With DFT (PBEsol), we obtain for HfZrTi2O8 (Cm, no. 8) a directionally averaged hole effective mass (harmonic mean) of 1.723 m₀.
Calculations on Zn2Cd2S2SeTe (Ama2, no. 40) with DFT (r2SCAN) yield a directionally averaged hole effective mass (harmonic mean) of 0.285 m₀, an optical transition energy (median) of 5.567 eV and an energy per atom referenced to the C2 atomic arrangement of 18.03 meV/atom.
With r²SCAN+D3(BJ), we obtain for C6H18Cl4P2Si (P21/c) (at 1 GPa) (remark: doubtful) a directionally averaged hole effective mass (harmonic mean) of 2.591 m₀.
Calculations on PtZr3S6Se2 (R-3m, no. 166) with LAK yield a directionally averaged hole effective mass (harmonic mean) of 0.562 m₀.
Calculations on lead titanium oxide (PbTiO3) (Amm2, no. 38) with WC yield a directionally averaged hole effective mass (harmonic mean) of 0.463 m₀.
Calculations on C16H24B2P2 (P-1, no. 2) (pressurized to 1 GPa) with mBEEF yield a directionally averaged hole effective mass (harmonic mean) of 1.989 m₀.
With r²SCAN+D3(BJ), we obtain for Zr5S4Se6 (P3m1, no. 156) a directionally averaged hole effective mass (harmonic mean) of 0.295 m₀.
Calculations on Na3TeF (Pm-3m) (+0.5% biaxial strain in the (001) plane) with PBEsol+D3(BJ) (remark: doubtful) yield a directionally averaged hole effective mass (harmonic mean) of 0.748 m₀.
With DFT (r2SCAN), we obtain for Mg3P2O8 (Cmce, no. 64) (ε_biax = +2% in the (001) plane, all other strains zero) (remark: doubtful) a directionally averaged hole effective mass (harmonic mean) of 2.530 m₀.
With r²SCAN+rVV10, we obtain for gallium(II) sulfide (GaS) (R-3m, no. 166) a directionally averaged hole effective mass (harmonic mean) of 0.512 m₀.
Calculations on C13H17Br2N5O2Pt (P-1, no. 2) with rVV10 (remark: doubtful) yield a directionally averaged hole effective mass (harmonic mean) of 1.271 m₀.
With rVV10, we obtain for C2H5N11O2 (P-1) (at 4.5 GPa) (remark: doubtful) a directionally averaged hole effective mass (harmonic mean) of 6.369 m₀.
Calculations on Sr6N2BiSb (Fm-3m, no. 225) with DFT (PBEsol) (remark: doubtful: the gap is so narrow that the bands may be inverted) yield a directionally averaged hole effective mass (harmonic mean) of 0.159 m₀.
Calculations on germanium oxide (GeO2) (P63/mmc, no. 194) with LDA+U (remark: doubtful) yield a directionally averaged hole effective mass (harmonic mean) of 2.041 m₀.
Calculations on MoCl6 (P-31m, no. 162) with rev-vdW-DF2 (remark: doubtful) yield a directionally averaged hole effective mass (harmonic mean) of 1.772 m₀.
With DFT-LDA, we obtain for Mg2MnSe3 (Imm2, no. 44) (remark: doubtful) a directionally averaged hole effective mass (harmonic mean) of 0.425 m₀.